Calculated properties

| crystal | case | theory | remark | result |
|---|---|---|---|---|
| (111) surface of silicon with every outermost atom terminated by a single hydrogen atom | etch step (*Si)SiHF2 + HCl(g) → *SiH + SiHClF2(g) (HCl breaking the last Si-Si back bond), lateral cell size: 1.15 nm² | transition-state theory on HSE06-D3(BJ)//r2SCAN+rVV10 | r2SCAN+rVV10 missed its lab check on barriers | decadic logarithm of the barrier-crossing frequency per vacant site in s⁻¹ from the gas at 1 Torr and 25 °C -19.1; decadic logarithm of the barrier-crossing frequency per vacant site in s⁻¹ from the gas at 1 Torr and 250 °C -10.0; decadic logarithm of the barrier-crossing frequency per vacant site in s⁻¹ from the gas at 1 Torr and 600 °C -5.0; base-10 logarithm of the first-order rate constant in s⁻¹ for reaction of the adsorbed reactant at 25 °C -13.2; base-10 logarithm of the first-order rate constant in s⁻¹ for reaction of the adsorbed reactant at 250 °C -2.8 |
| α-cristobalite SiO2(101) with 4.9 single silanols per nm² | etch step (*O)3SiH + H2O(g) → (*O)3Si(OH) + H2(g) (H2O replacing H), 1.63 nm² cell | transition-state theory on rev-vdW-DF2//r2SCAN+rVV10 | r2SCAN+rVV10 missed its lab check on barriers | decadic logarithm of the barrier-crossing frequency per vacant site in s⁻¹ from the gas at 1 Torr and 25 °C -16.1; decadic logarithm of the barrier-crossing frequency per vacant site in s⁻¹ from the gas at 1 Torr and 250 °C -8.4; decadic logarithm of the barrier-crossing frequency per vacant site in s⁻¹ from the gas at 1 Torr and 600 °C -4.2; base-10 logarithm of the first-order rate constant in s⁻¹ for reaction of the adsorbed reactant at 25 °C -15.6; base-10 logarithm of the first-order rate constant in s⁻¹ for reaction of the adsorbed reactant at 250 °C -3.6; base-10 logarithm of the first-order rate constant in s⁻¹ for reaction of the adsorbed reactant at 600 °C 2.7 |
| Si<sub>0.5</sub>Ge<sub>0.5</sub>(100)-2×1 capped with one Cl per dimer atom | etch step (*Ge)(*GeCl)(*Si)SiCl + HCl(g) → (*GeCl)(*Si)SiCl2 + *GeH (HCl breaking the Si-Ge back bond), in-plane supercell area: 1.22 nm2 | transition-state theory on RPBE//r2SCAN+rVV10 | r2SCAN+rVV10 missed its lab check on barriers; one random arrangement of the alloy | common logarithm of the reaction frequency per free site in s⁻¹ at 25 °C, gas supplied at 1 Torr -34.3; common logarithm of the reaction frequency per free site in s⁻¹ at 250 °C, gas supplied at 1 Torr -18.4; common logarithm of the reaction frequency per free site in s⁻¹ at 600 °C, gas supplied at 1 Torr -9.8 |
| (0001)-oriented β-Si<sub>3</sub>N<sub>4</sub> covered by OH and NH species at respective areal densities of 6.0 and 6.0 per nm² | etch step (*N)2(*NH)Si(OH) + HF(g) → (*N)(*NH)SiF(OH) + *NH (HF breaking the Si-N back bond (to *N)), lateral cell size: 1.50 nm² | transition-state theory on RPBE//r2SCAN+rVV10 | r2SCAN+rVV10 missed its lab check on barriers; the surface is metastable, as it has a lower form | decadic logarithm of the barrier-crossing frequency per vacant site in s⁻¹ from the gas at 1 Torr and 25 °C -17.3; decadic logarithm of the barrier-crossing frequency per vacant site in s⁻¹ from the gas at 1 Torr and 250 °C -8.9; decadic logarithm of the barrier-crossing frequency per vacant site in s⁻¹ from the gas at 1 Torr and 600 °C -4.4; base-10 logarithm of the first-order rate constant in s⁻¹ for reaction of the adsorbed reactant at 25 °C -10.6; base-10 logarithm of the first-order rate constant in s⁻¹ for reaction of the adsorbed reactant at 250 °C -0.9 |
| Ge(111), with one Cl on each top Ge atom | etch step (*Ge)3GeCl + MeOH(g) → (*Ge)3Ge(OCH3) + HCl(g) (MeOH replacing Cl), 1.25 nm² cell | transition-state theory on r2SCAN+rVV10 | this method missed its lab check on barriers | decadic logarithm of the barrier-crossing frequency per vacant site in s⁻¹ from the gas at 1 Torr and 25 °C -15.7; decadic logarithm of the barrier-crossing frequency per vacant site in s⁻¹ from the gas at 1 Torr and 250 °C -8.9; decadic logarithm of the barrier-crossing frequency per vacant site in s⁻¹ from the gas at 1 Torr and 600 °C -5.1; base-10 logarithm of the first-order rate constant in s⁻¹ for reaction of the adsorbed reactant at 25 °C -8.9; base-10 logarithm of the first-order rate constant in s⁻¹ for reaction of the adsorbed reactant at 250 °C -0.9 |